First-principles data

Q: What does r²SCAN on HSE06 geometries give for nickel replacing yttrium in C-type yttrium oxide (charge 0, spin 1/2, on the Y site with 6 O at a mean 2.28 Å, about Ci symmetry)?
A: The total spin population on the Ni atoms is 1.00 electrons, the total spin population on the O atoms is -0.01 electrons and the total spin population on the Y atoms is 0.01 electrons.

Task: estimate the PBEsol on HSE06 geometries result for nickel replacing titanium in rutile titanium dioxide (charge q = +2, electron spin 1, symmetry ≈ Cs) (remark: a lower, rearranged state exists; the ground state is unsure; not a gapped ground state in this method).
Answer: total spin population on the Ni atoms 0.13 electrons, total spin population on the O atoms 2.01 electrons and total spin population on the Ti atoms -0.14 electrons

Q: What does HSE give for a pair made of a substitutional selenium impurity and nickel in an interstitial position in silicon-I (net charge +1, electron spin 1/2, roughly Cs local symmetry) (remark: probably depends on the cell's size)?
A: The total spin population on the Ni atoms is 0.08 electrons, the total spin population on the Se atoms is 0.05 electrons and the total spin population on the Si atoms is 0.88 electrons.